DFT results

compound; space group; case; theory; remark; result
germanium; Fd-3m; ordered alloy with C substituting for 1 of 16 Ge atoms, charge-neutral Ge15C cell with F-43m symmetry, under [111] uniaxial tensile stress, remaining stresses zero; RPBE; -; Cauchy stress at 22.5% tensile strain 7.66 GPa
silicon (100) surface in the 2×1 reconstruction with one hydrogen atom at each end of every dimer; -; etch step (*Si)2(*SiH)Si• + CH3F(g) → (*Si)2(*SiH)SiF + CH3(g) (the dangling bond taking F from CH3F), 1.18 nm² slab model; transition-state theory on HSE06-D3(BJ)//r2SCAN+rVV10 with a ωB97M-V cluster correction; "r2SCAN+rVV10 missed its lab check on barriers; semilocal DFT tends to lower or remove radicals' barriers"; "log10 of the reaction rate per free site in s⁻¹ from the gas phase at 1 Torr and 25 °C -10.1; log10 of the reaction rate per free site in s⁻¹ from the gas phase at 1 Torr and 250 °C -4.1; log10 of the reaction rate per free site in s⁻¹ from the gas phase at 1 Torr and 600 °C -0.6; decadic logarithm of the barrier-crossing rate constant in s⁻¹ from the adsorbed state at 25 °C -3.5; decadic logarithm of the barrier-crossing rate constant in s⁻¹ from the adsorbed state at 250 °C 3.5"
NH2-functionalized reconstructed α-cristobalite SiO2(101) after replacing 3.7 NH2 per square nanometre with F; -; A = 1.63 nm² per surface cell; RPBE//r2SCAN+rVV10; the surface is metastable, as it has a lower form; change in vacuum level on surface modification, aligned to the potential in the slab interior 1.82 eV
amorphous InGaZnO_x (In/Ga/Zn molar ratio 2/1/3); -; "In atom (with a share of the trapped electrons; neighbours O at 2.14, 2.16, 2.22 and 2.56 Å; nearest metal Zn at 2.81 Å; 1.44 Å from the defect) at an O vacancy (charge 0; the missing O was bonded to 1 In and 3 Zn; nearest metals In at 1.4 Å, Zn at 1.9 Å, Zn at 2.0 Å, Zn at 2.2 Å and Zn at 3.2 Å)"; r2SCAN; "such values missed their lab check, which had only other elements; a learned potential made the glass; the sign means little, as η is near 1"; "C_Q(¹¹⁵In) 233 MHz; electric field gradient asymmetry parameter 0.87"
product complex of the vapor-phase ligand redistribution Rh(CH2CHCH2)3 + GeH4 → RhH(CH2CHCH2)2 + GeH3CH2CHCH2; -; multiplicity: singlet; ωB97X-D3(BJ); -; "r_Ge–C (bond formed during the reaction) 1.96 angstrom; Mayer bond order of the new Ge–C bond made by the reaction 1.00"
CH3OH(a) → CH2OH(a) + H(a) on the Ir(211) surface with a preadsorbed fluorine density of 12.8 atoms/nm²; -; lateral cell area: 1.09 nm²; rev-vdW-DF2; "this method missed its lab check on clean surfaces' barriers; any barrier to entering the layer is left out"; E_TS − E(gas-phase reactant) -1.03 eV
cubic Y2O3; Ia-3; Hf on Y's site next to Zr on Y's site, charge +1, spin 1/2, on the Y site with 6 O at a mean 2.28 Å and the Y site with 6 O at a mean 2.28 Å, about C1 symmetry, nucleus: O with 4 Y at 2.23 to 2.30 Å, 4.45 Å from the atom with the most spin; PBEsol on HSE06 geometries; -; "¹⁷O isotropic hyperfine coupling constant -9.78 MHz; uniaxial hyperfine constant b of the oxygen-17 nucleus (A∥ = a + 2b) -2.73 MHz; ¹⁷O quadrupole coupling constant -0.77 MHz; Voronoi spin population of the atom 0.051 electrons"
ScF3(100) at its fivefold site; -; "ligand transfer F* + TiCl4 → Cl* + TiFCl3, which hands Cl to a top Sc atom (originally bonded to 5 F; already with 2 Cl in place of as many F), A = 1.62 nm² per surface cell"; r2SCAN+rVV10; "not checked against measurements; other bonds change too"; "E_rxn, isolated reactants to isolated products -0.30 eV; reaction energy from the separated reactants to the adsorbed products, before desorption -0.90 eV; desorption energy of the gaseous reaction product 0.60 eV"